Simulation summary

Formula, Symmetry, Case, Method, r2SCAN BTE 4ph share of heat-carrying phonon scattering at T = 300 K [%], "Λ50 at 300 K (phonon BTE, r2SCAN) [nm]"
Mg3S4V, "I4/mmm, tetragonal", temperature: 300, r2SCAN+rVV10, 13.0, 82.0
AlS6Ta3, "P6_322, hexagonal", temperature: 300, r2SCAN, 3.1, 91.2